{"formula": "Th₂GeI₂", "sg": "R-3m, rhombohedral", "xc": "r²SCAN+D4", "volumetric mass density [g/cm3]": 7.45, "formation energy with respect to competing phases [meV/atom]": -116, "DOS(EF) [per eV per atom]": 0.38}
{"formula": "cubic niobium nitride", "case": "no spin", "xc": "r²SCAN", "volumetric mass density [g/cm3]": 8.27, "cohesion energy [eV atom⁻¹]": 6.72, "DOS(EF) [per eV per atom]": 0.427, "observed": "NbN (NaCl type, Fm-3m): cohesive energy 7.49 eV per atom; NbN (fcc, Fm-3m): density 8.4 g/cm³ (298 K)"}